r²SCAN+rVV10 predicts that a surface O atom (bonded to H, and to C of the adsorbate; accepting an H bond from O, donating an H bond to O; 0.8 Å above the adsorbate-free surface's top heavy atom) beside reacted C2F4 (turned into C2HF4O (with OH from the slab, on Si)) on α-cristobalite SiO2(101) slab with single (Q3) silanols at a coverage of 4.9 nm⁻² (surface coverage 0.61 nm⁻²) (remark: other products may be lower) has an interatomic distance between bonded O and H atoms of 0.99 Å, a surface–adsorbate O–C bond length of 1.36 Å, a hydrogen-bond distance from the donated H to the O acceptor of 1.67 Å and a H···A hydrogen-bond length (accepted from O) of 2.02 Å.